First-principles data

bare GaAs(110), surface As atom (bonded to 3 Ga, and to Al of the adsorbate; 0.1 Å below the adsorbate-free surface's top heavy atom; one of 2 alike) beside the adsorbed product of the step AlMe3 → AlMe2* + Me*, coverage 0.74 per nm² / r2SCAN ΔSCF on r2SCAN+rVV10 geometries (remark: its lab check passed, but had no case like this; the product may have lower forms) / arsenic 3d5/2 core-electron binding energy shift (ΔCEBE) from the same level in the substrate: -0.08 eV / initial-state contribution to the As 3d5/2 core-level shift relative to the substrate peak: -0.26 eV / core-hole screening contribution to the As 3d5/2 BE shift relative to the substrate signal: 0.18 eV
beta-Si3N4, B(Si)-Hf(Si) pair, charge 0, spin 1/2, about Cs symmetry, nucleus: B with 4 N at 1.56 to 1.69 Å, part of the defect, 1.59 Å from the atom with the most spin / HSE06 / e²qQ/h for ¹¹B: -0.84 MHz / η: 0.41 / integrated spin magnetization in the atom's Voronoi volume: -0.011 electrons / atomic s spin population ρs (PAW sphere): -0.004 electrons / l = 1 component of the spin population in the atom's PAW sphere: -0.013 electrons
the aqueous cleavage of the Ge-Ge bond of GeH2-Ge on an edge of a ten-atom cage cut from germanium and capped with H, as on a (100) face (a cluster model of germanium) by HF2⁻, 3 further explicit waters, etchant at 1 mol/L, direct path with no adduct / r2SCAN-D4/SMD//B3LYP-D4 (remark: this method missed its lab check; no saddle was found, so a constrained structure stands in for it) / free energy of the first TS referenced to the isolated reactants, Ge-F forming, Ge-Ge breaking, 2 H transferred, T = 25 °C: 138.5 kJ/mol
α-quartz SiO2 (P3221), C on O's site next to interstitial Cu, net spin 0 μB at charge +3 and 1 μB at charge +2, in a metastable form at charge +2 / DD-r2SCAN (remark: the same atoms are lower as another defect; a lower electronic state was found; the pair isn't bound at some charges; an unsure charge correction; such values missed their lab check) / Franck–Condon relaxation energy in charge state +3 after a vertical transition from charge state +2: 1.82 eV / Franck–Condon relaxation energy in charge state +2 after a vertical transition from charge state +3: 1.81 eV
Aurivillius-phase SrBi2Ta2O9 (Cmc21), Fe(Ta) / r2SCAN with HSE06 band edges (remark: a charge may not be stable; this method missed its lab check on levels) / zero-phonon energy for electron capture at a centre of charge -1: 2.23 eV / reorganization energy for electron capture by the q = -1 defect: 1.42 eV / average phonon energy for electron capture in charge state -1: 70 meV / lower limit on the Huang–Rhys factor for electron capture by a center of charge -1: 20.3 / classical barrier for nonradiative electron capture in the -1 charge state: 0.12 eV / emission FWHM at 300 K for electron capture in charge state -1: 0.79 eV
fluorinated monoclinic HfO2(-111) surface (18.3 F/nm²), F atom (bonded to W; F-W 1.83 Å; one of 4 alike) of intact adsorbed WF6, adsorbed at an areal density of 0.76/nm² / r2SCAN on r2SCAN+rVV10 geometries (remark: the surface is metastable, as it has a lower form; a bond of the surface opens) / atoms-in-molecules (AIM) charge on F in the ground state: -0.55 e / net Bader charge of the core-ionized fluorine atom, core-hole charge included: 0.07 e / Bader electron gain ΔN of the adsorbate in response to core ionization (overestimates the transferred charge): 0.05 / full span of initial-state F 1s XPS shifts within the set of like atoms (highest − lowest): 0.07 eV
bare W(110), band of the C-H stretch of CH3 bonded to N (the lower in wavenumber of 2 such; 2 modes per cell) at the reacting site after the step SiMe3(NMe2) → SiMe3* + NMe2*, 1.1 nm² cell / rev-vdW-DF2 (remark: not checked against measurements; the product may have lower forms) / infrared intensity I⊥ (per cell, field perpendicular to the surface plane): 4.7 km/mol
saturated AlN(10-10) with one Al–OH bond per topmost Al and one N–H bond per topmost N, band of the O-H stretch of weakly hydrogen-bonded OH bonded to Al (3 modes per cell) at the reacting site before the step O-H* + SiMe3(NMe2) → O-SiMe3* + HNMe2, computational cell 0.9 nm² in area / PBEsol (remark: not checked against measurements) / infrared intensity I⊥ (per cell, field perpendicular to the surface plane): 37 km/mol
a-InGaZnO (In:Ga:Zn = 2:3:1), Ga atom (bonded to 5 O; 3.91 Å from the defect) at an O vacancy with one H 2.0 Å away (charge -1; as H on metal; the missing O was bonded to 1 In and 2 Ga; the metals nearest to the vacant site are In at 1.5 Å, Ga at 2.0 Å, Ga at 2.6 Å, Zn at 3.3 Å and Ga at 3.4 Å) / HSE06 on r2SCAN geometries (remark: such values missed their lab check; a learned potential made the glass; it may ionize in a larger cell; metals trap two of the electrons, and in HSE06 such forms are almost never as stable as charge +1) / ⁷¹Ga QCC (C_Q): 17.7 MHz
H abstraction from adsorbed 1,3-CHD by the Rh(100) surface to form cyclo[CH2CHCHCHCHCH]* and H*, chd: 1,3-cyclohexadiene / RPBE//rev-vdW-DF2 (remark: not checked against measurements) / ΔE_rxn (species adsorbed separately): -0.49 eV
GaN (P63mc), sodium on the gallium sublattice at a threading edge dislocation with b = 1/3⟨11-20⟩, Burgers vector 1/3⟨11-20⟩, line along [0001], glide plane (1-100), core structure: 8 ring, one defect per 10.4 Å of line / HSE06 on r2SCAN geometries (remark: the same calculation in r2SCAN missed its lab check in Si; the clean core has a lower form, which was corrected for; the core shifts or is rebuilt, so it depends on the defects' spacing) / Eb to the dislocation (Eb > 0 attractive), EF at midgap, q_core = -1, q_bulk = -2: 2.67 eV / defect–dislocation interaction energy at defect charge q = 0, with attraction counted as positive: 3.43 eV / defect–dislocation interaction energy at defect charge q = -1, with attraction counted as positive: 3.20 eV / defect–dislocation interaction energy at defect charge q = -2, with attraction counted as positive: 2.29 eV
gaseous SiMe3(OMe), name: methoxytrimethylsilane / binary-encounter-Bethe (BEB) theory on G0W0 levels//ωB97X-D3(BJ) (remark: not checked against measurements) / electron collisional ionisation rate coefficient in a Maxwellian plasma with kT_e = 2 eV: 2.8e-16 m³/s / electron collisional ionisation rate coefficient in a Maxwellian plasma with kT_e = 3 eV: 2.7e-15 m³/s / electron collisional ionisation rate coefficient in a Maxwellian plasma with kT_e = 5 eV: 2e-14 m³/s / electron collisional ionisation rate coefficient in a Maxwellian plasma with kT_e = 10 eV: 1.2e-13 m³/s